DFT results

MnFeNi6 [P4/mmm, No. 123] by DFT-PBEsol -> magnetization M 1.23 μB/atom
MnZnTe2 [P-4m2, No. 115] by WC -> magnetization M 0.00 μB/atom
MnO [I-4m2, No. 119] by SCAN -> magnetization M 0.00 μB/atom
Tl3V5O14 [P31m] by PBE+U -> magnetization M 0.00 μB/atom
Ti2Ta2Co5Ni [P4/mmm, No. 123] by DFT-PBE -> magnetization M 0.35 μB/atom
cubic Mo4GaS8 by DFT-PBE (remark: doubtful: the run may have ended in a false, metastable or unconverged electronic or spin state) -> magnetization M 0.04 μB/atom
CsKMnF4 [I4mm, No. 107], on the lattice of RbKMnF4 by PBEsol+U -> magnetization M 0.71 μB/atom
Ba2CuCrF8 [Fmmm, No. 69], -1.5% biaxial strain in the (100) plane by DFT-PBE -> magnetization M 0.38 μB/atom
Ir4CoCu4Al7 [Cmm2] by DFT-PBEsol -> magnetization M 0.14 μB/atom
MnCoPd3Ni3 [Pmm2, No. 25] by DFT (r2SCAN) -> magnetization M 1.16 μB/atom
BiCrVO6 [P42nm, No. 102] by PBE+U -> magnetization M 0.00 μB/atom
D03 Mn3Ga by DFT-PBE (remark: not the ground state) -> magnetization M 0.85 μB/atom [experiment: Mn3Ga (cubic D0_3, Fm-3m): saturation moment per atom = 0.133 μB (film, 300 K, on V-buffered MgO, possible atomic disorder)]
MnGeTe2 [Pmmm, No. 47] by hybrid DFT (HSE06) -> magnetization M 0.00 μB/atom
Fe2CoPt2Ir3 [Pmm2] by DFT-PBE -> magnetization M 0.95 μB/atom
Nb3VO8 [C222, No. 21] by DFT (LDA) -> magnetization M 0.00 μB/atom
VSnSe4 [P2/m, No. 10], +2.4% uniaxial strain along [001] by PBE+D3(BJ) -> magnetization M 0.12 μB/atom